- interstitial H in amorphous In-Ga-Zn oxide (In:Ga:Zn = 2:3:1), 174-atom sample no. 2: HSE06 (relaxed in HSE06) + transition-state theory with r2SCAN prefactors (remark: a learned potential made the glass; the activation energy is too high, to judge by measurements) log10 of the diffusion pre-exponential factor D0 in cm²/s, charge state +1, 100 to 400 °C -1.6